DFT results

- (10-11) Li2CaAg2P2 surface [R-3m], 10.9 Å thick: HSE12 (remark: doubtful: this k-mesh is coarse for a metal) ionization potential 3.89 eV
- BaCaSi [Pnma]: PBEsol (remark: doubtful: the gap is so narrow that the bands may be crossed or inverted) computed band gap 0.11 eV
- AlPSiS [P3m1]: LDA (remark: without LO-TO splitting) highest zone-center phonon 528 cm-1
- spinel zinc gallium oxide [Fd-3m], Hf incorporated on the Zn sublattice (Hf_Zn), 12.5% Hf-doped: rev-vdW-DF2 computed widest gap near the Fermi level 2.269 eV, computed gap between filled and empty levels 0.000 eV
- Sr2Pd3CuZn4 [P-4m2]: r2SCAN+SOC density of states within about 0.4 eV of the Fermi level 0.352 states/eV per atom
- HfZrGe2As2 [P4mm], Sb incorporated on the As sublattice (Sb_As) (5-fold site), 1 of 8 replaced: optB88-vdW density of states within about 0.4 eV of the Fermi level 0.350 states/eV per atom
- Ga2Te5 (digallium pentatelluride) [I4/m], Mo incorporated on the Ga sublattice (Mo_Ga), 1 of 8 replaced: HSE06 (remark: doubtful: it includes the strain energy of another functional's geometry) substitution energy 2.68 eV
- BaMg2Ag4Zn [R-3m], neutral Ag vacancy defect (Vac_Ag) (4-fold site), cell size N_atoms = 32: HSE06 density of states within about 0.4 eV of the Fermi level 0.377 states/eV per atom